Simulation summary

| crystal | symmetry | system | functional | remark | result |
|---|---|---|---|---|---|
| CaZn₂Sb₂ | No. 164 | (112̄0) slab, t_film = 8.8 Å | PBEsol | - | mean nearest-neighbor separation 2.736 Å; slab thickness between the outermost nuclei 7.134 Å; smallest interatomic separation 2.617 Å |
| SbAsI₆ | No. 146 | two-dimensional (2D) nanosheet, N = 2 layers | r²SCAN+rVV10 | doubtful | IP 6.16 eV |